First-principles data

Calculations on AgHfPt₆ (R3m, No. 160) with DFT-r2SCAN yield a magnetization M of 0.00 μB per atom. With DFT-HSE06, we obtain for Ti2GeO6 (Ibam) a theoretical electronic band gap of 5.67 eV. Calculations on C₃Sc₂Ti₂ (R3̄m, No. 166) with DFT-r2SCAN yield a density ρ of 4.00 g/cm^3, a cohesive energy per atom of 6.53 eV atom⁻¹ and a density of states at the Fermi level of 0.379 per eV per atom. With DFT-r2SCAN, we obtain for In₂Rh₃Ti (Cmmm, No. 65) a K_0 of 180 GPa. With PBE0, we obtain for Ca₁₆O₃₂PoSi₇ (Pm, No. 6) a magnetization M of 0.00 μB per atom. With DFT-r2SCAN, we obtain for KZr2O2N (P-6m2) a theoretical electronic band gap of 0.00 eV. With DFT-r2SCAN, we obtain for B₂Mo₂Sn (I4̄m2, No. 119) a shear modulus of 51 GPa and a Young's modulus of 137 GPa. With HSE06 without dispersion (on r2SCAN+rVV10's structures), we obtain for O₄PSb (P2₁/m, No. 11) (scheme: MBD-FI, parts: layers) a HSE06 interlayer binding energy without van der Waals correction of 7.1 meV/Å^2. Calculations on InMoNbO₇ (P2₁/m, No. 11) with r2SCAN+rVV10 yield a K_0 of 91 GPa. With r2SCAN+rVV10, we obtain for GeO₁₂Sn₅ (Pmmm, No. 47) a first-step weight loss due to O₂ release of 3.7 %. Calculations on CuLaTe₂ (R3̄m, No. 166) with DFT-HSE06 yield a theoretical electronic band gap of 2.14 eV. With DFT-HSE06, we obtain for BeMgP₄Si₂ (I4̄, No. 82) a theoretical E_g (direct) of 1.97 eV.